DFT results

Crystal & Symmetry & Theory & Remark & Magnetic moment per atom [μB/atom] \\
\hline
Hf2TiN4 & Imma & r²SCAN & - & 0.0 \\
Na2Al2Sb2O7 & P321 & GGA-PBE & - & 0.0 \\
VCoK$_{2}$F$_{6}$ & Fm$\bar{3}$m & r²SCAN+U & - & 0.6 \\
BeLiNaO$_{2}$ & Pbcm & r²SCAN+rVV10 & - & 0.0 \\
EuO(OH) & P21/m & r²SCAN+rVV10 & the magnetic order is undecided & 0.0 \\
Zr$_{2}$As & I4/mcm & r²SCAN & - & 0.0 \\
CoFeCr$_{2}$As$_{2}$ & I$\bar{4}$2d & r²SCAN & - & 0.5 \\
VMnO$_{3}$F$_{3}$ & P1 & GGA-PBEsol & - & 0.0 \\
Be$_{2}$Re$_{2}$C$_{3}$ & P6$_{3}$/mmc & r²SCAN & - & 0.0 \\
Ti$_{4}$UN$_{5}$ & R$\bar{3}$m & r²SCAN & the magnetic order is undecided & 0.0 \\
P$_{4}$N$_{2}$H$_{6}$S$_{4}$ & P1 & r²SCAN+D4 & - & 0.0 \\
BaSrPI & R3m & r²SCAN & - & 0.0 \\
CsAs$_{2}$F$_{7}$ & C2/m & r²SCAN & - & 0.0 \\
PClF2 & P21/c & r²SCAN+D4 & - & 0.0 \\
sodium bismuth sulfide & Fd$\bar{3}$m & GGA-PBE & - & 0.0 \\
PdCa$_{2}$I$_{2}$ & P$\bar{3}$m1 & r²SCAN+rVV10 & - & 0.0 \\
LaCa$_{3}$SbTe$_{3}$ & P4$_{2}$/mcm & r²SCAN & - & 0.0 \\
Pd$_{3}$Gd$_{7}$ & P6$_{3}$mc & r²SCAN & - & 5.5 \\
Cu$_{3}$Mn$_{7}$Li$_{3}$P$_{7}$ & Cm & r²SCAN & - & 0.0 \\
Mn2O3(OH) & Pmc21 & r²SCAN & - & 0.0 \\
LaBC5 & Amm2 & r²SCAN & - & 0.0 \\
BiTlO$_{2}$ & C2/c & HSE06+D3 & - & 0.0 \\
ZnPtC$_{3}$N$_{3}$ & C2/m & r²SCAN & - & 0.0 \\
LiBiFe2O6 & Fdd2 & r²SCAN+U & - & 0.0 \\
Fe$_{2}$NiF$_{6}$ & Cmmm & r²SCAN+U & - & 0.2 \\
Pt$_{3}$LaB & P4mm & GGA-PBE & - & 0.0 \\
SbSeOF$_{7}$ & P1 & r²SCAN+D3 & - & 0.0 \\
BeB2O4 & Pna21 & r²SCAN & - & 0.0 \\
MnO(OH) & P212121 & r²SCAN+U & - & 1.0 \\
Pt$_{2}$TeI$_{6}$ & P$\bar{1}$ & r²SCAN+D4 & - & 0.0 \\
Rb2NaRhBr6 & P-3m1 & r²SCAN+rVV10 & - & 0.0 \\
γ-iron orthosilicate & Fd$\bar{3}$m & r²SCAN+U & - & 0.0 \\